* SrMnSb$_{2}$ (P4/nmm), (001) facet: r2SCAN surface energy 1.02 J/m²
* Mg$_{5}$Rh$_{6}$Ge (Immm), (123) facet: r2SCAN surface energy 1.74 J/m²
* Pd$_{5}$Ag$_{2}$Sb (I4/mmm), (112) facet: r2SCAN surface energy 1.31 J/m²
* Ta$_{2}$Fe$_{3}$Ge (P6$_{3}$/mmc), (20$\bar{2}$3) facet: r2SCAN surface energy 2.71 J/m²
* Cs$_{3}$BAs$_{2}$ (C2/c), (110) facet: r2SCAN surface energy 0.19 J/m²
* Zn2SnGeN4 (Pc), (110) surface: r2SCAN (remark: may be polar) surface energy 1.71 J/m²
* BaAgP (P6$_{3}$/mmc), (10$\bar{1}$2) facet: r2SCAN+rVV10 surface energy 0.81 J/m²
* B4 magnesium selenide, (10$\bar{1}$0) facet: r2SCAN surface energy 0.50 J/m²